DFT results

[r2SCAN with HSE06's shift] germanium-tellurium glass (27 at.% Ge and 73 at.% Te) (remark: a learned potential made the glass; this method failed a lab check: Tauc gap, between like materials): theoretical Tauc gap = 0.617 eV
[r2SCAN with HSE06's shift] indium-germanium-selenium glass (8 at.% In, 20 at.% Ge and 72 at.% Se) (remark: a learned potential made the glass; this method failed a lab check: Tauc gap, between like materials): theoretical Tauc gap = 1.74 eV
[r2SCAN with HSE06's shift] silicon-selenium-sulfur glass (36 at.% Si, 50 at.% Se and 14 at.% S) (remark: a learned potential made the glass; this method failed a lab check: Tauc gap, between like materials): theoretical Tauc gap = 2.67 eV
[r2SCAN with HSE06's shift] germanium-silicon-tellurium-selenium glass (9 at.% Ge, 26 at.% Si, 37 at.% Te and 28 at.% Se) (remark: a learned potential made the glass; this method failed a lab check: Tauc gap, between like materials): theoretical Tauc gap = 1.26 eV
[r2SCAN with HSE06's shift] Sn22.4In8.5Ga4.6O64.5 glass (remark: a learned potential made the glass): theoretical Tauc gap = 2.29 eV, refractive index at a wavelength of 633 nm = 2.070
[r2SCAN with HSE06's shift] Al15.1Zr13.3Hf7.5O64.2 glass (remark: a learned potential made the glass): theoretical Tauc gap = 5.38 eV, refractive index at a wavelength of 633 nm = 1.988
[r2SCAN with HSE06's shift] Si22Zr8.5Mg1.7Ti1.7O66.1 glass (remark: a learned potential made the glass): theoretical Tauc gap = 5.07 eV, refractive index at a wavelength of 633 nm = 1.689
[r2SCAN with HSE06's shift] Ti19.2La9.1Te6.6O65.2 glass (remark: a learned potential made the glass): theoretical Tauc gap = 3.75 eV, refractive index at a wavelength of 633 nm = 2.235
[r2SCAN with HSE06's shift] silicon-tellurium-selenium glass (38 at.% Si, 32 at.% Te and 30 at.% Se) (remark: a learned potential made the glass; this method failed a lab check: Tauc gap, between like materials): theoretical Tauc gap = 1.75 eV
[r2SCAN with HSE06's shift] amorphous Sn67Zn23W10 oxide (remark: a learned potential made the glass): theoretical Tauc gap = 2.79 eV, refractive index at a wavelength of 633 nm = 2.083
[r2SCAN with HSE06's shift] Al26Ge7.5Zr4.1O62.3 glass (remark: a learned potential made the glass): theoretical Tauc gap = 5.49 eV, refractive index at a wavelength of 633 nm = 1.771
[r2SCAN with HSE06's shift] Hf19.6Al8.4Ta5.7O66.2 glass (remark: a learned potential made the glass): theoretical Tauc gap = 5.02 eV, refractive index at a wavelength of 633 nm = 2.028
[r2SCAN with HSE06's shift] Hf23.3Al8.8Sc3.2O64.7 glass (remark: a learned potential made the glass): theoretical Tauc gap = 5.59 eV, refractive index at a wavelength of 633 nm = 2.010
[r2SCAN with HSE06's shift] arsenic-antimony-tellurium glass (12 at.% As, 31 at.% Sb and 57 at.% Te) (remark: a learned potential made the glass; this method failed a lab check: Tauc gap, between like materials): theoretical Tauc gap = 0.656 eV
[r2SCAN with HSE06's shift] germanium-antimony-tellurium-sulfur glass (28 at.% Ge, 40 at.% Sb, 17 at.% Te and 15 at.% S) (remark: a learned potential made the glass; this method failed a lab check: Tauc gap, between like materials): theoretical Tauc gap = 0.345 eV
[r2SCAN with HSE06's shift] Si20.5Al12.3Ca4.1Mg4.1O41.2N17.7 glass (remark: a learned potential made the glass): theoretical Tauc gap = 5.25 eV, refractive index at a wavelength of 633 nm = 1.728
[r2SCAN with HSE06's shift] indium-arsenic-sulfur glass (15 at.% In, 27 at.% As and 58 at.% S) (remark: a learned potential made the glass; this method failed a lab check: Tauc gap, between like materials): theoretical Tauc gap = 1.97 eV
[r2SCAN with HSE06's shift] Hf27.7Si5.7O66.7 glass (remark: a learned potential made the glass): theoretical Tauc gap = 5.57 eV, refractive index at a wavelength of 633 nm = 2.006
[r2SCAN with HSE06's shift] germanium-silicon-arsenic-selenium glass (18 at.% Ge, 24 at.% Si, 23 at.% As and 35 at.% Se) (remark: a learned potential made the glass; this method failed a lab check: Tauc gap, between like materials): theoretical Tauc gap = 1.13 eV
[r2SCAN with HSE06's shift] Al29.4Zr8.8O61.8 glass (remark: a learned potential made the glass): theoretical Tauc gap = 5.56 eV, refractive index at a wavelength of 633 nm = 1.834
[r2SCAN with HSE06's shift] Si29.3Y12O22.9N35.8 glass (remark: a learned potential made the glass): theoretical Tauc gap = 4.44 eV, refractive index at a wavelength of 633 nm = 1.999
[r2SCAN with HSE06's shift] titania glass (remark: a learned potential made the glass): theoretical Tauc gap = 3.94 eV, refractive index at a wavelength of 633 nm = 2.464
[r2SCAN with HSE06's shift] Al16.1La13.8Hf4.2Ti4.2O61.7 glass (remark: a learned potential made the glass): theoretical Tauc gap = 4.65 eV, refractive index at a wavelength of 633 nm = 1.935
[r2SCAN with HSE06's shift] gallium-germanium-tellurium glass (5 at.% Ga, 18 at.% Ge and 77 at.% Te) (remark: a learned potential made the glass; this method failed a lab check: Tauc gap, between like materials): theoretical Tauc gap = 0.502 eV